DFT results

## tetragonal Ni2ThB2C (space group I4/mmm, tetragonal), iron-on-nickel substitution (Fe_Ni), 1 in every 10 substituted
DFT (PBEsol) results
substitution energy: 0.25 eV

## hexagonal WTaTe4 (space group P-6m2, hexagonal), antimony-on-tungsten substitution (Sb_W), 1 in every 4 substituted
rev-vdW-DF2 results
substitution energy: 2.29 eV

## Zr2TiGeO8 (space group Pmmm), N substituting for O (next to 2 Ge and 1 Zr), 1 in 24
SevenNet-0 (machine-learned potential) results
substitution energy: 4.54 eV

## monoclinic Ta2ScYO8 (space group P2, monoclinic), fluorine-on-oxygen substitution (F_O) (next to 1 Ta), 1 in every 16 substituted
DFT (PBE) results
substitution energy: 1.09 eV

## rhombohedral Al7Mg (space group R-3m, rhombohedral), silver-on-magnesium substitution (Ag_Mg), 1 in every 4 substituted
PET-MAD-S 1.6 (machine-learned potential) results
substitution energy: -0.46 eV

## tetragonal SrHBr (strontium hydride bromide) (space group P4/nmm, tetragonal), chlorine-on-bromine substitution (Cl_Br), 1 in every 16 substituted
RPBE results
remark: doubtful: it includes the strain energy of another functional's geometry
substitution energy: -0.40 eV

## WMoS3Se (space group P3m1), Ta substituting for W, 1 in 4
DFT-LDA results
remark: doubtful: it includes the strain energy of another functional's geometry
substitution energy: -0.76 eV

## monoclinic ordered Ga1.5Al0.5O3 (space group Cm, monoclinic), sulfur-on-oxygen substitution (S_O) (site 2 of 6), 1 in every 18 substituted
DFT (PBE) results
substitution energy: 4.14 eV

## MoNbSe4 (space group P-6m2), W substituting for Mo, 1 in 4
PET-OMat-S (machine-learned potential) results
remark: doubtful: it includes the strain energy of another functional's geometry
substitution energy: 0.39 eV

## WSeTe (space group P3m1), Nb substituting for W (site 1 of 4), 1 in 12
DFT-LDA results
remark: doubtful: it includes the strain energy of another functional's geometry
substitution energy: -1.16 eV

## Al2AsSb (space group R3m), P substituting for Sb, 1 in 7
PET-OMAD-S (machine-learned potential) results
substitution energy: -0.99 eV

## trigonal ordered Sn0.25Ge0.75 (space group P3m1, trigonal), antimony-on-germanium substitution (Sb_Ge) (next to 4 Ge), 1 in every 27 substituted
r2SCAN meta-GGA results
substitution energy: 0.51 eV

## hexagonal GeHfO4 (space group P63mc, hexagonal), bismuth-on-germanium substitution (Bi_Ge), 1 in every 6 substituted
SevenNet-l3i5 (machine-learned potential) results
substitution energy: 3.34 eV

## monoclinic Sb2SeTe2 (space group C2/m, monoclinic), chlorine-on-tellurium substitution (Cl_Te) (6-fold site), 1 in every 12 substituted
PET-OMAD-S+D3(BJ) (machine-learned potential) results
substitution energy: -0.65 eV

## PbSnPCl (space group R3m), Se substituting for P, 1 in 7
r2SCAN+rVV10 results
remark: doubtful: it includes the strain energy of another functional's geometry
substitution energy: -0.42 eV

## A15 Mo3Si (space group Pm-3n), Al substituting for Si, 1 in 8
DFT (PBE) results
substitution energy: 0.22 eV

## tetragonal diiron boride, manganese-on-iron substitution (Mn_Fe), 1 in every 16 substituted
r2SCAN meta-GGA results
substitution energy: -0.02 eV

## cubic RuTiTe (space group F-43m, cubic), arsenic-on-tellurium substitution (As_Te), 1 in every 8 substituted
PET-OMat-S (machine-learned potential) results
substitution energy: 0.08 eV

## tetragonal Pb2ZrTiO6 (PZT 50/50) (space group P4mm, tetragonal), nitrogen-on-oxygen substitution (N_O) (next to 1 Zr), 1 in every 24 substituted
WC results
remark: doubtful: it includes the strain energy of another functional's geometry
substitution energy: 4.87 eV

## monoclinic SnMg4Si3N8 (space group C2, monoclinic), gallium-on-silicon substitution (Ga_Si) (site 2 of 2), 1 in every 6 substituted
MACE-MPA-0+D3(BJ) (machine-learned potential) results
substitution energy: 2.92 eV

## orthorhombic VTi3Si8 (space group C222, orthorhombic), hafnium-on-titanium substitution (Hf_Ti) (site 2 of 2), 1 in every 6 substituted
r2SCAN meta-GGA results
remark: doubtful: it includes the strain energy of another functional's geometry
substitution energy: 0.34 eV

## monoclinic Al6GaP7 (space group Cm, monoclinic), cadmium-on-aluminum substitution (Cd_Al) (site 3 of 6), 1 in every 18 substituted
DFT (PBEsol) results
remark: doubtful
substitution energy: 1.96 eV

## triclinic WNbS3Se (space group P1, triclinic), phosphorus-on-selenium substitution (P_Se) (next to 2 Nb and 1 W), 1 in every 4 substituted
PET-MAD-S 1.6 (machine-learned potential) results
remark: doubtful: it includes the strain energy of another functional's geometry
substitution energy: 1.27 eV

## tetragonal IrO2 (iridium oxide) (space group P42/mnm, tetragonal), iron-on-iridium substitution (Fe_Ir), 1 in every 8 substituted
BLYP results
remark: doubtful: it includes the strain energy of another functional's geometry
substitution energy: -1.23 eV